DFT-r2SCAN predicts that RhY$_{4}$Zn$_{3}$ in P4/mmm, No. 123 has a volume-normalized absorption cross section of a small nanosphere in water (400–700 nm) of 19 μm²/μm³ and a volume-normalized absorption cross section of a small nanosphere in water (700–1350 nm) of 7.4 μm²/μm³. DFT-r2SCAN gives La3Mg2Au3Sn in Amm2 a volume-normalized absorption cross section of a small nanosphere in water (400–700 nm) of 18 μm²/μm³ and a volume-normalized absorption cross section of a small nanosphere in water (700–1350 nm) of 4.5 μm²/μm³. DFT-r2SCAN gives P$_{2}$Pd$_{4}$Sr in Cmmm, No. 65 a volume-normalized absorption cross section of a small nanosphere in water (400–700 nm) of 22 μm²/μm³ and a volume-normalized absorption cross section of a small nanosphere in water (700–1350 nm) of 6.6 μm²/μm³. DFT-r2SCAN gives GeS$_{2}$Y$_{3}$ in P-3m1, No. 164 a volume-normalized absorption cross section of a small nanosphere in water (400–700 nm) of 20 μm²/μm³ and a volume-normalized absorption cross section of a small nanosphere in water (700–1350 nm) of 13 μm²/μm³. DFT-r2SCAN predicts that Mo$_{2}$TaTi$_{6}$ in C2/m, No. 12 has a volume-normalized absorption cross section of a small nanosphere in water (400–700 nm) of 12 μm²/μm³ and a volume-normalized absorption cross section of a small nanosphere in water (700–1350 nm) of 4.5 μm²/μm³. DFT-r2SCAN gives Au2SbTe in R3m a volume-normalized absorption cross section of a small nanosphere in water (400–700 nm) of 10 μm²/μm³ and a volume-normalized absorption cross section of a small nanosphere in water (700–1350 nm) of 2.5 μm²/μm³. DFT-r2SCAN predicts that Ca$_{3}$CuPd$_{3}$ in Cmcm, No. 63 has a volume-normalized absorption cross section of a small nanosphere in water (400–700 nm) of 28 μm²/μm³ and a volume-normalized absorption cross section of a small nanosphere in water (700–1350 nm) of 7.3 μm²/μm³. DFT-r2SCAN predicts that In$_{2}$Ir$_{2}$RhY$_{3}$Zn in Amm2, No. 38 has a volume-normalized absorption cross section of a small nanosphere in water (400–700 nm) of 16 μm²/μm³ and a volume-normalized absorption cross section of a small nanosphere in water (700–1350 nm) of 5.2 μm²/μm³. DFT-r2SCAN predicts that RbCoOsP2 in I-4m2 has a volume-normalized absorption cross section of a small nanosphere in water (400–700 nm) of 17 μm²/μm³ and a volume-normalized absorption cross section of a small nanosphere in water (700–1350 nm) of 3.8 μm²/μm³. DFT-r2SCAN predicts that AgIr$_{3}$La$_{2}$Sb$_{4}$ in P-4m2, No. 115 has a volume-normalized absorption cross section of a small nanosphere in water (400–700 nm) of 16 μm²/μm³ and a volume-normalized absorption cross section of a small nanosphere in water (700–1350 nm) of 8.7 μm²/μm³. r2SCAN+rVV10 gives As$_{4}$LaTh$_{3}$ in Cmmm, No. 65 a volume-normalized absorption cross section of a small nanosphere in water (400–700 nm) of 8.4 μm²/μm³ and a volume-normalized absorption cross section of a small nanosphere in water (700–1350 nm) of 19 μm²/μm³. r2SCAN+rVV10 gives Ba$_{4}$CuIr$_{2}$Zn in P-6m2, No. 187 a volume-normalized absorption cross section of a small nanosphere in water (400–700 nm) of 20 μm²/μm³ and a volume-normalized absorption cross section of a small nanosphere in water (700–1350 nm) of 11 μm²/μm³. DFT-r2SCAN gives Ga$_{2}$SbY in P4/mmm, No. 123 a volume-normalized absorption cross section of a small nanosphere in water (400–700 nm) of 11 μm²/μm³ and a volume-normalized absorption cross section of a small nanosphere in water (700–1350 nm) of 2.7 μm²/μm³. DFT-r2SCAN gives FeNb$_{3}$ in Pm-3n, No. 223 a volume-normalized absorption cross section of a small nanosphere in water (400–700 nm) of 11 μm²/μm³ and a volume-normalized absorption cross section of a small nanosphere in water (700–1350 nm) of 2.3 μm²/μm³. DFT-r2SCAN gives Ca$_{2}$SrZn$_{3}$ in P4/mmm, No. 123 a volume-normalized absorption cross section of a small nanosphere in water (400–700 nm) of 34 μm²/μm³ and a volume-normalized absorption cross section of a small nanosphere in water (700–1350 nm) of 7.8 μm²/μm³. DFT-r2SCAN predicts that Mg2AgGa7 in P-4m2 has a volume-normalized absorption cross section of a small nanosphere in water (400–700 nm) of 8.6 μm²/μm³ and a volume-normalized absorption cross section of a small nanosphere in water (700–1350 nm) of 3.5 μm²/μm³. DFT-r2SCAN gives Ba$_{3}$Ga$_{2}$Si$_{3}$ in Cmcm, No. 63 a volume-normalized absorption cross section of a small nanosphere in water (400–700 nm) of 11 μm²/μm³ and a volume-normalized absorption cross section of a small nanosphere in water (700–1350 nm) of 4.3 μm²/μm³. DFT-r2SCAN gives Ru4RhPt4 in I4/mmm a volume-normalized absorption cross section of a small nanosphere in water (400–700 nm) of 6.6 μm²/μm³ and a volume-normalized absorption cross section of a small nanosphere in water (700–1350 nm) of 1.5 μm²/μm³. DFT-r2SCAN predicts that MoSiZr in Pnma, No. 62 has a volume-normalized absorption cross section of a small nanosphere in water (400–700 nm) of 11 μm²/μm³ and a volume-normalized absorption cross section of a small nanosphere in water (700–1350 nm) of 4.7 μm²/μm³. DFT-r2SCAN gives Ir$_{3}$Pt$_{3}$Ti$_{2}$ in Pmmm, No. 47 a volume-normalized absorption cross section of a small nanosphere in water (400–700 nm) of 5.7 μm²/μm³ and a volume-normalized absorption cross section of a small nanosphere in water (700–1350 nm) of 2.7 μm²/μm³. DFT-r2SCAN predicts that CoNi5 in Cmmm has a volume-normalized absorption cross section of a small nanosphere in water (400–700 nm) of 12 μm²/μm³ and a volume-normalized absorption cross section of a small nanosphere in water (700–1350 nm) of 3.6 μm²/μm³. DFT-r2SCAN gives GeHf$_{2}$P in P6$_{3}$/mmc, No. 194 a volume-normalized absorption cross section of a small nanosphere in water (400–700 nm) of 11 μm²/μm³ and a volume-normalized absorption cross section of a small nanosphere in water (700–1350 nm) of 5.3 μm²/μm³. r2SCAN+rVV10 predicts that Au$_{2}$BiTe in R-3m, No. 166 has a volume-normalized absorption cross section of a small nanosphere in water (400–700 nm) of 11 μm²/μm³ and a volume-normalized absorption cross section of a small nanosphere in water (700–1350 nm) of 2.3 μm²/μm³. DFT-r2SCAN gives Au$_{7}$Ge$_{2}$K$_{4}$ in R-3m, No. 166 a volume-normalized absorption cross section of a small nanosphere in water (400–700 nm) of 20 μm²/μm³ and a volume-normalized absorption cross section of a small nanosphere in water (700–1350 nm) of 6.4 μm²/μm³.